DFT results

[r²SCAN+rVV10//rev-vdW-DF2] NiSi [Pnma], (101) surface, outer planes as cut: Ni/Ni/Ni/Ni at depths of 0.0/0.1/1.4/1.5 Å, axes: 5.2 × 3.4 × 5.6 Å (remark: not checked against measurements): work function = 4.0 eV; vs measured: NiSi (Pnma): work function 4.82 eV
[LAK on r²SCAN geometries] amorphous In-Ga-Zn oxide (In:Ga:Zn = 1:1:2), Zn atom (neighbours O at 2.02, 2.06, 2.11 and 2.16 Å; H at 1.76 Å; nearest metal In at 2.98 Å; 1.76 Å from the defect) at an O vacancy holding two H (charge +1; as two H on metals; the missing O was bonded to 1 In and 3 Zn; nearest metals Zn at 1.8 Å, Zn at 2.1 Å, In at 2.1 Å, Zn at 2.6 Å and Zn at 3.5 Å) (remark: a learned potential made the glass; this form is never the stable one in HSE06): net s spin on the atom (in its PAW sphere) = 0.002 electrons, net p spin on the atom (in its PAW sphere) = 0.008 electrons, net d spin on the atom (in its PAW sphere) = 0.035 electrons
[ωB97X-D3(BJ)] gaseous SnMe2Cl2, name: dichlorodimethyltin: Sn-C distance (center to ligand) = 2.111 Å, Sn-Cl distance (center to ligand) = 2.323 Å, C-Sn-C angle = 122 degrees, C-Sn-Cl angle = 107 degrees, Cl-Sn-Cl angle = 106 degrees
[LAK on r²SCAN geometries] InGaZnO4 (amorphous, quench rate = 3 K/ps), O atom (bonded to 3 In; 3.56 Å from the defect) at interstitial H (charge -1; as a hydroxyl; nearest metals In at 2.3 Å, Ga at 2.5 Å, In at 2.5 Å, Ga at 2.8 Å and Zn at 3.0 Å) (remark: such values missed their lab check; a learned potential made the glass; metals trap two of the electrons, and in HSE06 such forms are almost never as stable as charge +1): quadrupole coupling C_Q of ¹⁷O = 4.09 MHz
[r2SCAN] aluminum at the Σ13 (510) symmetric tilt boundary about the [001] axis in fcc copper, 1.02 solute atoms per nm² (remark: this method missed its lab check): segregation energy from its most stable site in bulk Cu (negative if bound) (most stable site) = -0.18 eV
[ωB97M-V//ωB97X-D3(BJ)] the gas-phase dissociative electron attachment e⁻ + HfCl2Br2 → HfCl2Br + Br⁻ (remark: not checked against measurements): thermochemical threshold energy at 0 K = 1.21 eV
[DD-RSH-CAM] 4H-SiC [P63mc], Zn on C's site, on the 2b site with 4 Si neighbours at a mean 1.88 Å: distance from the Zn atom to its nearest neighbour, Si (charge +1) = 2.23 Å, displacement of the Zn atom from the lattice site (charge +1) = 0.01 Å, distance from the Zn atom to its nearest neighbour, Si (charge 0) = 2.15 Å, displacement of the Zn atom from the lattice site (charge 0) = 0.08 Å, distance from the Zn atom to its nearest neighbour, Si (charge -1) = 2.13 Å, displacement of the Zn atom from the lattice site (charge -1) = 0.06 Å
[harmonic transition-state theory on r²SCAN+rVV10//rev-vdW-DF2] fragmentation of surface-bound Ir(cyclo[CCHCHCHCH]) into Ir and cyclo[CCHCHCHCH] adsorbates on the (110) face of IrAl (Al/Ir-terminated) (remark: the same calculation in rev-vdW-DF2 missed its lab check on barriers): log10 of the forward rate constant in s⁻¹ (200 °C) = -2.5, log10 of the forward rate constant in s⁻¹ (300 °C) = 0.3, log10 of the forward rate constant in s⁻¹ (400 °C) = 2.2, log10 of the backward rate constant in s⁻¹ (300 °C, per site at unit coverages) = 11.8
[HSE06] HfO2 [Pca21], vacancy of Hf, charge -1, spin 1/2, about C1 symmetry, nucleus: Hf with 7 O at 1.98 to 2.27 Å, 4.59 Å from the atom with the most spin (remark: the state is in doubt; the electron may be partly the host's own; the isotropic part lacks core polarization): principal ¹⁷⁷Hf hyperfine value (smallest in size) = -0.74 MHz, principal ¹⁷⁷Hf hyperfine value (middle in size) = -0.77 MHz, principal ¹⁷⁷Hf hyperfine value (largest in size) = 1.09 MHz
[ωB97M-V/SMD//B3LYP-D4 with no outer waters] reaction [WO2(OH)2(H2O)2] + C2H5NO2 ⇌ [WO2(C2H4NO2)(OH)(H2O)] + 2 H2O in aqueous solution, ligand, in any protonation state: acetohydroxamate (remark: not checked against measurements, and ωB97M-V/SMD's mean absolute error on binding constants is 8.1 log units): log10 of the equilibrium constant at 25 °C = 7.7, standard Gibbs energy of reaction at 25 °C = -43.7 kJ/mol
[harmonic transition-state theory on rev-vdW-DF2] reaction TiCpCl3* + Al* → TiCpCl2* + AlCl* on Al-terminated Al3Ti(110) (remark: this method missed its lab check on barriers; a lower path, on which other bonds change too, may exist): log10 of the backward rate constant in s⁻¹ (300 °C, per site at unit coverages) = -1.3
[HSE06 on r²SCAN geometries] amorphous Ga-Zn oxide (Ga:Zn = 2:1), O vacancy (charge +1; the missing O was bonded to 2 Ga and 1 Zn; nearest metals Ga at 1.8 Å, Zn at 2.4 Å, Ga at 3.0 Å, Ga at 3.1 Å and Ga at 3.2 Å) (remark: not checked against measurements; a learned potential made the glass; this form is never the stable one in HSE06): standard deviation of the whole ESR pattern from In, Ga and H hyperfine splittings = 137.9 mT, standard deviation of the whole ESR pattern from In, Ga and H hyperfine splittings (without the nucleus that adds most) = 2.9 mT, participation ratio of the spin (as a share of a cell of about 170 atoms) = 0.018
[scalar-relativistic ωB97M-V] isolated neutral He–As atom pair, lowest electronic state found, relative to the separate atoms (remark: not checked against measurements): interaction energy (0.07 Å apart) = 8024.4 eV, interaction energy (0.1 Å apart) = 4704.7 eV, interaction energy (0.125 Å apart) = 3282.9 eV, interaction energy (0.15 Å apart) = 2391.4 eV, interaction energy (0.2 Å apart) = 1368.7 eV, interaction energy (0.25 Å apart) = 843.4 eV
[r²SCAN on r²SCAN+rVV10 geometries] bare tetragonal SrTiO3(001), SrO-ended (remark: the real surface's full reconstruction is left out): electronic dielectric constant (in the middle of a thin slab, along its normal) = 5.6
[PBE0-D3(BJ)//ωB97X-D3(BJ)] loss of F⁻ from GaFCl on gas-phase electron attachment to leave neutral GaCl (remark: not checked against measurements): thermochemical threshold energy at 0 K = -0.17 eV
[r²SCAN ΔSCF] amorphous InGaZnO_x (In/Ga/Zn molar ratio 1/3/6), Ga atom (neighbours O at 1.82, 1.89, 1.92, 2.03 and 2.05 Å; nearest metal Zn at 2.86 Å), defect-free, quenched sample 4 (remark: not checked against measurements; a learned potential made the glass): core-level Ga 2p binding-energy shift (relative to its element's mean in the defect-free film) = -0.25 eV
[RPBE//rev-vdW-DF2] the reaction cyclo[CH2CH2CH2CHCH]* → cyclo[CH2CH2CHCHCH]* + H* on Ru(0001) (remark: not checked against measurements): reaction energy (each species adsorbed separately) = -0.15 eV
[r2SCAN] amorphous InGaZnO_x (In/Ga/Zn molar ratio 2/2/1), Ga atom (bonded to 4 O; 3.28 Å from the defect) at interstitial H (charge -1; as H on metal; nearest metals Ga at 1.8 Å, Zn at 1.9 Å, In at 2.0 Å, Ga at 3.3 Å and Zn at 3.7 Å) (remark: not checked against measurements; a learned potential made the glass; usually not the lowest form at this charge; without the cell's charged background, about 0.2 eV higher per unit of positive charge; with the core hole its sign may differ): initial-state Ga 1s binding-energy shift (relative to its element's mean in the defect-free film) = 0.21 eV, initial-state Ga 1s binding-energy shift (relative to the same atom without the defect) = 0.10 eV
[HSE06 (relaxed in HSE06) + transition-state theory with r²SCAN prefactors] V_O in amorphous In-Zn-O (In:Zn = 5:1 at. ratio), 174-atom sample no. 5 (remark: a learned potential made the glass; not checked against measurements; corrected for the glass's own relaxation): activation energy of the defect's diffusivity (charge +2, 100 to 400 °C) = 0.96 eV, log10 of the diffusivity's Arrhenius prefactor in cm²/s (charge +2, 100 to 400 °C) = -2.1
[ωB97M-V//ωB97X-D3(BJ)] gas-phase dissociation Mo(NtBu)2(NH2)2⁻ → Mo(NtBu)2(NH2) + NH2⁻ (remark: not checked against measurements): dissociation energy at 0 K = 3.33 eV
[HSE06] rhombohedral Zn17Y2 [R-3m], r2SCAN structure: mean Fermi velocity = 8.63 ×10⁵ m/s
[ωB97M-V/C-PCM//B3LYP-D4] Si-O bond-breaking step in the hydrolysis of Al silicate by liquid water (cluster model Si(OH)3-OAl(OH)2(H2O)), 3 further explicit waters, in pure water, associative path (remark: this method missed its lab check; includes the metal's uptake of water; the metal may hold too few waters; forms with a further bridge, which can be much lower, were left out): Gibbs energy of the product complex relative to the separated reactants (25 °C) = 6.8 kJ/mol
[rev-vdW-DF2] Mo(PF3)3 adsorbed on Si-terminated tetragonal MoSi2(112): shortest bond from adsorbate Mo to surface Si = 2.72 Å, shortest bond from adsorbate Mo to surface Mo = 3.37 Å, longest Mo-P bond length within the adsorbate = 2.35 Å, longest F-P bond length within the adsorbate = 1.60 Å
[r2SCAN] orthorhombic Ni5Sc9Ge8 [Immm], r2SCAN structure, axes a < b < c: mean Fermi velocity = 2.96 ×10⁵ m/s
[ωB97M-V//ωB97X-D3(BJ)] gas-phase reaction HfCpCl3 + Si(OH)(CH3)(OSiH3)2 → Hf(OSi(CH3)(OSiH3)2)CpCl2 + HCl, second reactant: a molecular model of a silanol beside a methyl; surface modeled: a low-k organosilicate (remark: not checked against measurements): reaction enthalpy at 298 K = -14.4 kJ/mol, Gibbs energy of reaction at 100 °C and 1 bar = 10.8 kJ/mol, Gibbs energy of reaction at 200 °C and 1 bar = 18.2 kJ/mol, Gibbs energy of reaction at 300 °C and 1 bar = 25.7 kJ/mol, Gibbs energy of reaction at 400 °C and 1 bar = 33.2 kJ/mol
[rev-vdW-DF2 on r²SCAN+rVV10 geometries] amorphous SiO2 with one OH group to six Si (modelled as Si36O75H6), reaction Si-OH + NH3 → Si-NH2 + H2O of one molecule with one Si-OH bond, at one 1.61 Å bond picked for a low transition state, with the attacked Si bonded to 4 O, and the leaving O to 1 H and 1 Si at an angle of 125° to the bond (remark: barely checked against measurements; the glass is a bond-switching model; probably about 0.2 eV too low, to judge by coupled cluster on molecules): transition-state energy (relative to the free gas and the empty glass) = 0.83 eV
[transition-state theory on RPBE with PBEsol's prefactor] Ru/Pd(100) (single adatom) (remark: the same calculation in r2SCAN+rVV10 missed its lab check on barriers; the slab's magnetism may be an artefact): rate per path of hopping in the easiest direction (25 °C) = 1.6e-05 s⁻¹, rate per path of hopping in the easiest direction (100 °C) = 0.048 s⁻¹, rate per path of hopping in the easiest direction (250 °C) = 450 s⁻¹, rate per path of hopping in the easiest direction (400 °C) = 70000 s⁻¹
[LDA on r²SCAN+rVV10 geometries] wurtzite AlN(0001) film sandwiched between V-terminated VN(111) electrodes under short-circuit conditions, 8 cation planes thick, rock-salt VN strained to fit the film, abrupt single-domain model (remark: the same calculation in HSE06 missed its lab check; the electrode is strained by up to 5.6%; an electrode reconstructed): electron barrier (interface that the polarization points away from) = 1.39 eV, electron barrier (interface that the polarization points toward) = 2.59 eV, hole barrier (interface that the polarization points away from) = 2.97 eV, hole barrier (interface that the polarization points toward) = 1.77 eV
[RPBE-D3//r²SCAN+rVV10] 1,3-dimethylimidazol-2-ylidene adsorbed on amorphous SiO2 with 4.1 OH per nm², coverage 0.69 per nm², intact (remark: the same calculation in r2SCAN+rVV10 missed its lab check; one small patch, and a learned potential made the glass; the surface is metastable, as it has a lower form; at best metastable, as a reacted form is lower in r2SCAN+rVV10): adsorption energy (negative if bound) = -1.16 eV
[r²SCAN (VASP)] theta-TaN [P-6m2] (remark: not checked against measurements): ballistic conductance per area (across the (0001) plane) = 0.0200 ×10¹⁵ S/m², ballistic conductance per area (across the (10-10) plane) = 0.0294 ×10¹⁵ S/m², ballistic conductance per area (across the (11-20) plane) = 0.0302 ×10¹⁵ S/m², ballistic conductance per area (across the (10-11) plane) = 0.0260 ×10¹⁵ S/m², ballistic conductance per area (mean over all planes) = 0.0268 ×10¹⁵ S/m²
[r2SCAN] an O vacancy with added H and F near the interface of amorphous SiO2 on amorphous InGaZnO4 (model 2), 1.2 Å into the amorphous InGaZnO4 from interface 1 (remark: one site in one model; shallow levels aren't counted): stable charge across the gap of amorphous InGaZnO4 = 2 e
[LDA] Sc-doped m-HfO2 (space group P21/c), 6.25 cat.% Sc, with 1.56% compensating and 1.56% uncompensated vacancies on the O sites, stress-free, one quasi-random Hf30Sc2O62 cell (remark: not checked against measurements): mean static permittivity (at fixed strain) = 17.5, mean optical permittivity = 5.17, lowest principal static permittivity (at fixed strain) = 14.6, middle principal static permittivity (at fixed strain) = 18.1, highest principal static permittivity (at fixed strain) = 19.8